crystal  symmetry  system  functional  result
CuGeSbI₃  P3̄m1  H interstitial  the study of a defect (r2SCAN+rVV10, against HSE06's band edges)  defect's formation energy in mid-gap, under the growth that favours it 1.28 eV
Ge₁₁As₉  Pnnm  In incorporated on the Ge sublattice  the study of a defect (r2SCAN, against HSE06's band edges)  defect's formation energy in mid-gap, under the growth that favours it 0.74 eV
In₆Al₆SbAs₁₁  P222₁  H interstitial  the study of a defect (r2SCAN+rVV10, against HSE06's band edges)  defect's formation energy in mid-gap, under the growth that favours it 1.79 eV
GaCl  Cmcm  interstitial H  the study of a defect (r2SCAN+rVV10, against HSE06's band edges)  defect's formation energy in mid-gap, under the growth that favours it 0.92 eV
AgCuAl₂S₄  I4̄  P incorporated on the S sublattice  the study of a defect (r2SCAN+rVV10, against HSE06's band edges)  defect's formation energy in mid-gap, under the growth that favours it 1.21 eV
T2-MgAl₂C₂  -  B incorporated on the C sublattice  the study of a defect (r2SCAN+rVV10, against HSE06's band edges)  defect's formation energy in mid-gap, under the growth that favours it 1.15 eV
BaGa₁₂O₁₉  P6₃mc  Na interstitial  the study of a defect (r2SCAN, against HSE06's band edges)  defect's formation energy in mid-gap, under the growth that favours it 0.97 eV; mid-gap cost of interstitial Na from its element -0.38 eV
Li₂NdCuOSeS  Pmmn  N incorporated on the O sublattice  the study of a defect (r2SCAN+rVV10, against HSE06's band edges)  defect's formation energy in mid-gap, under the growth that favours it 2.16 eV
As2O3  Pccn  F on O's site  the study of a defect (r2SCAN+rVV10, against HSE06's band edges, with one trapped carrier's self-interaction removed)  defect's formation energy in mid-gap, under the growth that favours it 0.61 eV
HgZn₂Be₂S₅  P2₁  P incorporated on the S sublattice  the study of a defect (r2SCAN+rVV10, against HSE06's band edges, with one trapped carrier's self-interaction removed)  defect's formation energy in mid-gap, under the growth that favours it 1.30 eV
GeAs2  Pbam  interstitial H  the study of a defect (r2SCAN+rVV10, against HSE06's band edges)  defect's formation energy in mid-gap, under the growth that favours it 1.62 eV
Cu₂GaAlTe₄  I4̄  H interstitial  the study of a defect (r2SCAN, against HSE06's band edges)  defect's formation energy in mid-gap, under the growth that favours it 1.83 eV